Computed values

- FeNiSi (space group Pnma): r²SCAN d ln M/d ln V 1.21, K 167 GPa
- hexagonal Sc3In: r²SCAN d ln M/d ln V 0.20, K 67.4 GPa
- Mn2IrAl (space group F-43m): r²SCAN d ln M/d ln V 0.82, K 146 GPa
- rhombohedral Hf3FeCo8 (space group #160): r²SCAN d ln M/d ln V 0.96, K 185 GPa
- orthorhombic Ti4InN (space group #63): r²SCAN d ln M/d ln V 5.63, K 129 GPa
- BaCo2N2 (space group I4/mcm): r²SCAN d ln M/d ln V 10.2, K 75.7 GPa
- NiRu2Pt2 (space group I4/mmm): r²SCAN d ln M/d ln V 1.82, K 270 GPa
- orthorhombic Mn2Ni3Pd3 (space group #47): r²SCAN d ln M/d ln V 0.43, K 169 GPa
- LaCuO3 (space group Pnma): r²SCAN d ln M/d ln V 0.78, K 165 GPa
- tetragonal Ti3Fe2Zn (space group #123): r²SCAN d ln M/d ln V 3.23, K 120 GPa
- LiV2(PO4)3 (space group P21/c): r2SCAN+U d ln M/d ln V 0.24, K 73.5 GPa
- Co20Al3B6 (space group Fm-3m): r²SCAN d ln M/d ln V 2.08, K 220 GPa